Crystal, Case, Method, Remark, Result
clean Ru(0001), "reaction C2H5S* + H2 → EtSH + H* at a full inhibitor layer of ethanethiol (bound by EtSH → C2H5S* + ½ H2; 6.3 per nm²), 1.57 nm² cell", r2SCAN+rVV10, this method missed its lab check on layers' densities and losses, energy of the adsorbed products relative to the separated reactants 0.17 eV; energy of the separated products relative to the separated reactants 0.92 eV; desorption energy of the gaseous by-product 0.75 eV
reaction Me-amd* → CH3CNCH3* + CH3N* on Al-terminated RuAl(100), "Me-amd: N,N'-dimethylacetamidinate", rev-vdW-DF2, not checked against measurements, ΔEr (each adsorbed species calculated separately) 0.78 eV
the reaction CH2NC* → CH2* + CN* on N-terminated ε-TaN(10-11), -, r2SCAN+rVV10//rev-vdW-DF2, not checked against measurements, ΔEr (each adsorbed species calculated separately) -0.98 eV
conversion of adsorbed MoCl5 and adsorbed aluminum into adsorbed MoCl4 and adsorbed AlCl on Mo(321), -, RPBE//rev-vdW-DF2, this method puts whole depositions too far uphill, ΔEr (each adsorbed species calculated separately) -0.78 eV
a-Si3N4 with 4.3 NH2/nm² and 4.3 NH/nm², "reaction NH2* + APTES → C9H22NO3Si* + NH3 (APTES = (3-aminopropyl)triethoxysilane), 1.16 nm² cell", ωB97M-V//r2SCAN+rVV10, not checked against measurements; its edge-sharing tetrahedra may be unusually reactive; one patch of a glass that a learned potential made; the slab has a lower form, energy of the adsorbed products relative to the separated reactants -1.41 eV; energy of the separated products relative to the separated reactants -0.93 eV; desorption energy of the gaseous by-product 0.48 eV
amorphous HfO2 with 6.7 OH per nm², "reaction HfCl4 → HfCl3* + Cl* at a full inhibitor layer of trimethoxy(propyl)silane (bound by Si(nPr)(OMe)3 + H* → SiC5H13O2* + CH4O; 2.5 per nm²), 1.19 nm² cell", optB88-vdW//r2SCAN+rVV10, not checked against measurements; in the adsorbed product the ligand only bridges to the surface; one patch of a glass that a learned potential made, energy of the adsorbed products relative to the separated reactants -1.36 eV
"on Rh(211), the step SiH3OC(CH3)(CHC(CH3)(O))(a) → acac(a) + SiH3(a)", acac: acetylacetonate, rev-vdW-DF2, "not checked against measurements; a lower, chelated state may have been missed; a bond is so stretched that an adsorbate may be little more than its pieces", ΔEr (each adsorbed species calculated separately) -1.65 eV
the reaction AlCl2* + CoCl2* → AlCl3* + CoCl* on Al/Co-terminated CoAl(110), -, r2SCAN+rVV10//rev-vdW-DF2, this method puts whole depositions too far uphill; the energy of spin polarization is rev-vdW-DF2's; the program warned about an electronic state; the slab's lower magnetic state isn't used, ΔEr (each adsorbed species calculated separately) 0.21 eV
elementary step CH2CNCH2* + * → CH2CN* + CH2* on Si-terminated NiSi2(111), -, RPBE//rev-vdW-DF2, not checked against measurements, ΔEr (each adsorbed species calculated separately) -0.02 eV
elementary step CH3C(CH2)N* + * → CH3CN* + CH2* on Si-terminated CoSi2(111), -, RPBE//rev-vdW-DF2, not checked against measurements, ΔEr (each adsorbed species calculated separately) 0.84 eV
the reaction cyclo[CCCHCHCH]* → CHCHCHCC* on Ni/Si-terminated NiSi(111) precovered with 13.0 Si per nm², 1.16 nm² cell, r2SCAN+rVV10//rev-vdW-DF2, not checked against measurements, ΔEr (each adsorbed species calculated separately) 1.14 eV
*AlHI2 → *AlHI + *I on Al3Ta(110) (Al-terminated), -, optB88-vdW//rev-vdW-DF2, this method puts whole depositions too far uphill, ΔEr (each adsorbed species calculated separately) 0.49 eV
reaction SiFI3* → SiFI2* + I* on Ru/Si-terminated CsCl-type RuSi(110), -, rev-vdW-DF2, not checked against measurements, ΔEr (each adsorbed species calculated separately) -2.05 eV
OH* → H* + O* on Ir(111), -, r2SCAN+rVV10//rev-vdW-DF2, not checked against measurements, ΔEr (each adsorbed species calculated separately) -0.29 eV
elementary step CHNH* + * → CH* + NH* on Si-terminated TaSi2(10-12), -, optB88-vdW//rev-vdW-DF2, not checked against measurements; the surface itself rearranges, ΔEr (each adsorbed species calculated separately) -1.36 eV
the reaction TiCl4* + SiCl3* → TiCl3* + SiCl4* on Si-terminated C49-TiSi2(021) (axes a < c < b), -, r2SCAN+rVV10//rev-vdW-DF2, this method puts whole depositions too far uphill; the surface itself rearranges, ΔEr (each adsorbed species calculated separately) -0.26 eV
amorphous Al2O3 with 7.2 OH per nm², "reaction [CH3S]* + MoO2Cl2 → Cl* + [CH3S]MoO2Cl at a full inhibitor layer of methanethiol (bound by MeSH + OH* → CH3S* + H2O; 4.5 per nm²), 1.11 nm² cell", HSE06-D3(BJ)//r2SCAN+rVV10, not checked against measurements; one patch of a glass that a learned potential made; the slab has a lower form, energy of the adsorbed products relative to the separated reactants -1.13 eV; energy of the separated products relative to the separated reactants -0.27 eV
Si(110) surface with its remaining dangling bonds terminated by H, "reaction SnCl4(g) → SnCl3* + Cl* (dissociative adsorption) at two top atoms that surface each other across a trough (bare Si and bare Si), 1.25 nm² cell", ωB97M-V//r2SCAN+rVV10, not checked against measurements, "reaction energy with the separated reactants as the zero of energy, to the product -3.56 eV"
surface decomposition of CH3CH2CH2CH3* to CH3CH2CH2CH2* + H* on the Si termination of tetragonal-phase WSi2(112), -, rev-vdW-DF2, not checked against measurements, ΔEr (each adsorbed species calculated separately) -0.87 eV
bond scission of adsorbed CHCCHO that gives CHCCO* and H* on copper (111), -, RPBE//rev-vdW-DF2, not checked against measurements, ΔEr (each adsorbed species calculated separately) 0.24 eV
dissociation of adsorbed CH3C(CH2)N into CH3CCH2* and N* on Al-terminated θ-CuAl2(001), -, RPBE//rev-vdW-DF2, not checked against measurements, ΔEr (each adsorbed species calculated separately) -0.46 eV
reaction Ti(N(CH3)2)3(Cp)* → Ti(cyclo[CCHCHCHCH])(N(CH3)2)3* + H* on Al-terminated γ-TiAl(110), -, optB88-vdW//rev-vdW-DF2, this method puts whole depositions too far uphill, ΔEr (each adsorbed species calculated separately) -0.44 eV
"fluorinated β-Ga2O3(010), θ(F) = 11.6 nm⁻²", "ligand transfer F* + NbCl5 → Cl* + NbFCl4, which hands Cl to a top Ga atom (originally bonded to 3 F and 2 O), 1.37 nm² cell", RPBE//r2SCAN+rVV10, "not checked against measurements; the ligand ends on another atom; the surface is metastable, as it has a lower form", "net reaction energy including product desorption, relative to the separated reactants -0.47 eV; product desorption energy -0.83 eV"
the reaction BH2OH* → BHOH* + H* on W(110), -, optB88-vdW//rev-vdW-DF2, not checked against measurements, ΔEr (each adsorbed species calculated separately) -0.08 eV
surface reaction Mo(NH2)Cl(ads) → Mo(NH2)(ads) + Cl(ads) on the Mo/N-terminated (001) plane of β-Mo2N, -, r2SCAN+rVV10//rev-vdW-DF2, this method puts whole depositions too far uphill; the program warned about an electronic state, ΔEr (each adsorbed species calculated separately) 0.63 eV
elementary step SiI3OH* + * → SiI3* + OH* on Si-terminated Mo3Si(110), -, RPBE//rev-vdW-DF2, not checked against measurements, ΔEr (each adsorbed species calculated separately) -0.24 eV
CH3CH(ads) → CH3C(ads) + H(ads) on Al3Sc(111) with mixed Al/Sc termination, -, RPBE//rev-vdW-DF2, not checked against measurements, ΔEr (each adsorbed species calculated separately) 0.62 eV
the reaction NbCl* → Nb* + Cl* on Si-terminated NbSi2(10-12), -, rev-vdW-DF2, this method puts whole depositions too far uphill; the surface itself rearranges, ΔEr (each adsorbed species calculated separately) 0.78 eV
reaction HfI* → Hf* + I* on Si-terminated HfSi(210) (axes b < c < a), -, RPBE//rev-vdW-DF2, this method puts whole depositions too far uphill, ΔEr (each adsorbed species calculated separately) 0.98 eV
decomposition of Ti(NH)* to TiN* and H* on the N/Ti-terminated (100) surface of TiN, -, rev-vdW-DF2, this method puts whole depositions too far uphill, ΔEr (each adsorbed species calculated separately) 0.61 eV
α-cristobalite SiO2(101) surface with a single-silanol density of 4.9 nm⁻², "reaction O-Mo(NtBu)2(NMe2)* + O → O-Mo(NtBu)2(NMeCH2)* + OH (hydrogen abstraction by a radical; following O-H* + Mo(NtBu)2(NMe2)2 → O-Mo(NtBu)2(NMe2)* + HNMe2; the grafted Mo is bonded to one O of the surface), 1.63 nm² cell", HSE06-D3(BJ)//r2SCAN+rVV10, not checked against measurements, "overall reaction energy, from separated reactants to separated products -0.55 eV; best-site reaction energy including product desorption, from separated reactants to separated products (best of the sites found) -0.77 eV"